[r2SCAN] La6Sn2Zn (space group P-62m, hexagonal): magnetic moment = 0.25 μB per atom
[r2SCAN] CrPd15Sn4 (space group P4/mmm): magnetic moment = 0.00 μB per atom
[r2SCAN+U] Br2I4NpTl2 (space group C2/m, monoclinic): magnetic moment = 0.00 μB per atom
[r2SCAN+U] Cl6KNa2Pu (space group R3, rhombohedral): magnetic moment = 0.50 μB per atom
[r2SCAN] PtSi2Y2 (space group C2/m, monoclinic): magnetic moment = 0.10 μB per atom
[r2SCAN] AgCuF3 (space group P6_3/mmc, hexagonal): magnetic moment = 0.00 μB per atom
[r2SCAN] ScMg5Pd4 (space group P4/mmm): magnetic moment = 0.00 μB per atom
[r2SCAN+U] AmMnO3 (space group Pnma, orthorhombic): magnetic moment = 0.40 μB per atom
[r2SCAN+U+rVV10] CaCl6CrTl (space group P-31c, trigonal): magnetic moment = 0.00 μB per atom
[r2SCAN] InNi6Sc13 (space group R-3m, rhombohedral): magnetic moment = 0.00 μB per atom
[r2SCAN+rVV10] CeSe6Tl3Y2 (space group C2/m, monoclinic): magnetic moment = 0.08 μB per atom
[r2SCAN+rVV10] YScTe2 (space group R3m): magnetic moment = 0.00 μB per atom